Task: estimate the r²SCAN+rVV10 result for Cm2SiBr2 [P-3m1].
Answer: formation enthalpy -1.4 eV per atom

Q: What does DFT-r2SCAN give for Ir2PdZn8 [No. 65]?
A: The CIELAB lightness is 81, the CIE 1976 a* coordinate is 0.00, the colour coordinate b* is 6 and the chroma C* is 6.

Task: estimate the DFT-r2SCAN result for Hf4Zn3Ga [No. 47].
Answer: N(EF) with SOC 0.51 per eV per atom

Task: estimate the DFT-r2SCAN result for Ta7Nb2Pd [No. 2].
Answer: Drude plasma frequency 4.93 eV, rms band velocity at the Fermi level 4.19 ×10⁵ m/s, ρλ 9.08 ×10⁻¹⁶ Ω m², lowest Drude plasma frequency 3.68 eV, maximum plasma energy ħω_p 6.24 eV and ρ × λ (best axis) 5.76 ×10⁻¹⁶ Ω m²

Q: What does DFT-HSE06 give for KCu2P2S6 [No. 12]?
A: The calculated bandgap energy is 0.4 eV.

Q: What does DFT-r2SCAN give for Li2AuIn [No. 216]?
A: The avg. Bader vol. (Li) is 3.7 Å3, the avg. Bader vol. (Au) is 34.3 Å3 and the avg. Bader vol. (In) is 26.2 Å3.

Q: What does DFT-HSE06 give for Na4LiVCl8 [No. 65]?
A: The calculated bandgap energy is 3.1 eV.

Q: What does DFT-r2SCAN give for YScNi2Ga2 [P-3m1]?
A: The stiffness coefficient c11 is 195 GPa, the stiffness coefficient c12 is 97.5 GPa, the stiffness coefficient c13 is 65.9 GPa, the stiffness coefficient c33 is 126 GPa, the stiffness coefficient c44 is 38.9 GPa and the stiffness coefficient c14 is 5.6 GPa.

Q: What does DFT-r2SCAN give for La2NiPdP2 [P-6m2]?
A: The average interband contribution to Im(ε) in the 800–2500 nm range is 12.

Q: What does DFT-r2SCAN give for Cu4Al3 [No. 148]?
A: The unscreened Drude plasma energy is 6.34 eV, the lowest plasmon energy is 16.13 eV, the quasi-static Q_LSPR (−ε1/ε2) at 633 nm is 0.16, the solar absorptance of an opaque sample is 33 %, the luminous transmittance of a 10 nm thick film is 12 % and the bandwidth of hyperbolic dispersion is 0.00 eV.

Q: What does DFT-r2SCAN give for Ba2Mg3Ag2 [No. 12]?
A: The average Bader charge of Ba is 1.08 e, the average Bader charge of Mg is 0.45 e and the average Bader charge of Ag is -1.75 e.

Q: What does r²SCAN+rVV10 give for MgInBi [No. 216]?
A: The occupied Bi 6p band centre relative to EF is -2.63 eV.

Task: estimate the DFT-r2SCAN result for PtInTe [Pca21].
Answer: unscreened Drude plasma energy 3.86 eV, minimum unscreened plasma energy over polarizations 2.70 eV, lowest plasmon energy 14.46 eV, solar absorptance of an opaque sample 47 %, luminous transmittance of a 10 nm thick film 23 % and bandwidth of hyperbolic dispersion 0.00 eV

Task: estimate the DFT-r2SCAN result for LiBaLuS3 [No. 63].
Answer: average Bader charge of Li 0.86 e, average Bader charge of Ba 1.51 e, average Bader charge of Lu 1.99 e and average Bader charge of S -1.45 e

Task: estimate the DFT-r2SCAN result for Ti5Ir4Ga [P4/mmm].
Answer: occupation n_4p per Ga atom 2.5 and occupied Ga 4p band centre relative to EF -3.53 eV

Q: What does DFT-r2SCAN give for MgTi3Ir4 [No. 166]?
A: The closest Ti–Ir contact distance is 2.61 Å and the closest Mg–Ir contact distance is 2.71 Å.

Task: estimate the DFT-r2SCAN result for Mg3PdZn2 [P4/mmm].
Answer: occupation n_4d per Pd atom 9.7, occupied Pd 4d band centre relative to EF -3.34 eV, occupation n_3d per Zn atom 10 and occupied Zn 3d band centre relative to EF -7.69 eV

Q: What does DFT-r2SCAN give for Ca3Mg5Ag [No. 189]?
A: The reflectance dip wavelength is 630 nm and the reflectance at the dip is 73 %.

Task: estimate the DFT-r2SCAN result for Ca3Zn4P2 [P-62m].
Answer: interband contribution to ε2 at 0.5 eV 3.7, interband contribution to ε2 at 0.75 eV 6.7, interband contribution to ε2 at 1 eV 2.7, interband contribution to ε2 at 1.25 eV 7.8, interband contribution to ε2 at 1.5 eV 13 and interband contribution to ε2 at 2 eV 15

Q: What does DFT-r2SCAN give for La2Pd3PtIn2 [No. 156]?
A: The average Bader charge of La is 1.56 e, the average Bader charge of Pd is -0.84 e, the average Bader charge of Pt is -1.30 e and the average Bader charge of In is 0.34 e.

Task: estimate the DFT-r2SCAN result for Ni12Al3Si [P4/mmm].
Answer: occupation n_3d per Ni atom 8.9, occupied Ni 3d band centre relative to EF -2.11 eV, occupation n_3p per Al atom 2.4, occupied Al 3p band centre relative to EF -4.38 eV, occupation n_3p per Si atom 3.0 and occupied Si 3p band centre relative to EF -5.12 eV

Task: estimate the DFT-r2SCAN result for CaPt2Cu3 [P6/mmm].
Answer: bandwidth of hyperbolic dispersion 0.00 eV and average interband contribution to Im(ε) in the 800–2500 nm range 32

Q: What does r²SCAN+rVV10 give for TlAg3ZrSe4 [P-43m]?
A: The mean atomic volume is 30 A^3/atom.

Task: estimate the DFT-r2SCAN result for Sr3GaN3 [No. 176].
Answer: effective mass of electrons 0.24 m_e

Q: What does DFT-r2SCAN give for HfCuAs2 [No. 129]?
A: The main component Vzz of the EFG tensor at Hf is -1.55 ×10²¹ V/m², the EFG asymmetry parameter η at the Hf site is 0.00, the absolute value of eQV_zz/h at the hafnium nucleus is 126 MHz, the position of the highest-frequency peak in the hafnium NQR spectrum is 27.1 MHz, the main component Vzz of the EFG tensor at Cu is 0.56 ×10²¹ V/m² and the EFG asymmetry parameter η at the Cu site is 0.00.

Q: What does DFT-r2SCAN give for BaMgAg2Au [No. 44]?
A: The avg. Bader vol. (Ba) is 27.3 Å3, the avg. Bader vol. (Mg) is 8.6 Å3, the avg. Bader vol. (Ag) is 28.0 Å3 and the avg. Bader vol. (Au) is 32.6 Å3.

Task: estimate the DFT-r2SCAN result for Y2ZnAs [Amm2].
Answer: net magnetization 0.0 μB/atom

Task: estimate the DFT-r2SCAN result for Ba2SrIn2 [No. 164].
Answer: closest Sr–In contact distance 3.49 Å and closest Ba–In contact distance 3.58 Å

Q: What does r²SCAN+rVV10 give for Li6I5Br [C2/m]?
A: The effective mass of electrons is 0.37 m_e.

Task: estimate the DFT-r2SCAN result for MgAu2 [Cmcm].
Answer: occupation n_5d per Au atom 9.8 and occupied Au 5d band centre relative to EF -4.86 eV

Q: What does DFT-r2SCAN give for Sr2Pd3Bi [R-3m]?
A: The interband contribution to ε2 at 3 eV is 6.0 and the interband contribution to ε2 at 5 eV is 5.9.

Q: What does DFT-r2SCAN give for Er2Ge2O7 [No. 92]?
A: The me* (DOS) is 0.44 m_e, the conduction band effective density of states Nc at 300 K is 7.3e+18 per cm³, the energy distance from the lowest conduction band to the next is 1.11 eV, the valence-band hole effective mass is 14 m_e, the hole DOS mass mdh is 13 m_e and the effective density of states at the valence band edge at 300 K is 1.2e+21 per cm³.